Computed values

Heusler Fe2VAl / r2SCAN meta-GGA / bulk modulus: 239 GPa
Cs6CaSn8 in Pa-3 / HSEsol / enthalpy of formation: -0.3 eV atom⁻¹
CaMnSiO4F in P-1 / r2SCAN meta-GGA / maximum on-site magnetic moment: 3.35 μB / magnetisation μ0M: 0.00 T / magnetic energy difference ΔE = E_other − EFM (lowest-energy other order): -19.3 meV per magnetic atom
YScF6 in Pmn2_1 / r2SCAN meta-GGA / enthalpy of formation: -4.3 eV atom⁻¹
Fe4Al in I4/m / r²SCAN+DMFT at 600 K with a fixed double counting / magnetic-ion character at the poorer band edge in DMFT, set to 0 if gapless or if a wide band determines the gap: 0.00 % / mean long-time local moment on iron in dynamical mean-field theory: 1.37 μB
Co7BeSi3 in R3m / DFT (PBEsol) / shear modulus of elasticity: 107 GPa / modulus of elasticity: 280 GPa
Tl4SiO4 in P4_2/n / HSE06 under pressure (with r²SCAN's cells and pressures) / derivative of the minimum direct HSE06 bandgap with respect to ln V: 1.06 eV
ZrNbSi in Pnma / HSE06 hybrid DFT / calculated bandgap energy: 0.0 eV
B2 VMn, (110) face / r2SCAN meta-GGA / surface energy σ: 2.2 J m-2
L10 NiPt, (100) face / r2SCAN meta-GGA / WF: 4.7 eV
V2Al in I4/mmm / r2SCAN meta-GGA (remark: the magnetic order is undecided) / net magnetic moment μ: 0.0 μB/atom
WMn2Al2Si4 in I4/mmm, double counting: fixed, bands: pbesol, kelvin: 600 / PBEsol+DMFT at 600 K with a fixed double counting / magnetic-ion character at the poorer band edge in DMFT, set to 0 if gapless or if a wide band determines the gap: 0.00 %